Crystal & Space group & System & Theory & Remark & Result \\
\hline
indium metal & I4/mmm, No. 139 & - & PW91+SOC & - & density of states within about 0.4 eV of the Fermi energy 0.492 states/eV per atom \\
Al₅Co₂ & P6₃/mmc, No. 194 & - & LAK & - & density of states within about 0.4 eV of the Fermi energy 0.242 states/eV per atom \\
Al₈CuRh₂Co & Cmmm, No. 65 & - & WC & - & density of states within about 0.4 eV of the Fermi energy 0.413 states/eV per atom \\
cubic Laves phase Mo₂Zr & - & - & r2SCAN & - & density of states within about 0.4 eV of the Fermi energy 0.577 states/eV per atom \\
ordered HfSSe₀.₅Te₀.₅ & P3m1, No. 156 & scandium substitutional on hafnium (3-fold site), dopant: Sc, 25% & r²SCAN+D3(BJ) & doubtful: the average over energy may be far from the value at the Fermi level itself, and can even change the other way & density of states within about 0.4 eV of the Fermi energy 0.131 states/eV per atom \\
Hf2ZrTi2N5 & R-3m & C substituting for N (next to 6 Hf), 20% C & PBEsol & - & density of states within about 0.4 eV of the Fermi energy 0.343 states/eV per atom \\
ZrTiSi2 & Pmc21 & neutral Zr vacancy, 32-atom cell & PBE & - & density of states within about 0.4 eV of the Fermi energy 0.483 states/eV per atom \\
ZnRuB₄ & Pmm2, No. 25 & neutral boron monovacancy (site 2 of 2), 24-atom supercell & PBE & - & density of states within about 0.4 eV of the Fermi energy 0.355 states/eV per atom \\
α′-InAg₃ & Pm3̄m, No. 221 & neutral silver monovacancy, 32-atom supercell & PBE & doubtful & density of states within about 0.4 eV of the Fermi energy 0.321 states/eV per atom \\
2H-niobium(IV) selenide & - & neutral oxygen interstitial defect, 24-atom supercell & r²SCAN+D3(BJ) & - & density of states within about 0.4 eV of the Fermi energy 0.468 states/eV per atom \\
D022 NbAl3 & I4/mmm & - & rev-vdW-DF2 & - & density of states within about 0.4 eV of the Fermi energy 0.152 states/eV per atom \\
Y2PCl3 & P4/mmm & - & PBE & doubtful & density of states within about 0.4 eV of the Fermi energy 0.224 states/eV per atom \\
Al₂Co₃Ta & Pmma, No. 51 & - & PBE & - & density of states within about 0.4 eV of the Fermi energy 0.566 states/eV per atom; spin polarization around the Fermi energy 24.91 %; maximum site-projected spin moment 0.700 Bohr magnetons \\
YSc5N6 & P-3m1 & neutral N vacancy (site 2 of 3), 36-atom cell & rev-vdW-DF2 & - & density of states within about 0.4 eV of the Fermi energy 0.131 states/eV per atom \\
Cu₂As & P4/nmm, No. 129 & neutral arsenic monovacancy, 24-atom supercell & PBE & - & density of states within about 0.4 eV of the Fermi energy 0.320 states/eV per atom \\
TiZrHfN₃ & Imm2, No. 44 & neutral titanium on the hafnium site, 30-atom supercell & r2SCAN & - & density of states within about 0.4 eV of the Fermi energy 0.396 states/eV per atom \\